With ωB97M(2)//PBE0-D3(BJ), we obtain for the gas-phase reaction SiMe3(NEt2) + HF → SiMe2F(NEt2) + CH4 (remark: not checked against measurements; the barrier from the reactants' complex may be much higher) a one-step activation enthalpy at 298 K relative to the separated reactants of 134.9 kJ mol⁻¹.
Calculations on the gas-phase reaction NHCHCHNH → NHCHCN + H2 with r2SCAN-D4//PBE0-D3(BJ) (remark: the same calculation in ωB97M-V missed its lab check on main-group barriers) yield a single-step activation enthalpy at 298 K of 378.3 kJ mol⁻¹.